Calculated properties

## Dy$_2$RuGe$_2$(001) surface (C2/m, No. 12)
r2SCAN meta-GGA results
work function: 3.30 eV

## Pr$_2$SiN$_3$(021) surface (Cmce, No. 64)
r2SCAN meta-GGA results
work function: 2.39 eV

## EuYIn(10$\bar{1}$3) surface (P6$_3$/mmc, No. 194)
r2SCAN meta-GGA results
work function: 2.97 eV

## W$_{15}$FeB$_{16}$(001) surface (C2, No. 5)
r2SCAN meta-GGA results
work function: 4.66 eV

## VFe$_2$Be(210) surface (Fm$\bar{3}$m, No. 225)
r2SCAN meta-GGA results
work function: 4.08 eV

## K$_4$Au$_7$Ge$_2$(0001) surface (R$\bar{3}$m, No. 166)
r2SCAN meta-GGA results
work function: 2.81 eV

## Ta$_5$Nb$_5$Mo$_2$(010) surface (C2/m, No. 12)
r2SCAN meta-GGA results
work function: 4.66 eV

## HfZrZn$_2$(331) surface (Fm$\bar{3}$m, No. 225)
r2SCAN meta-GGA results
work function: 3.91 eV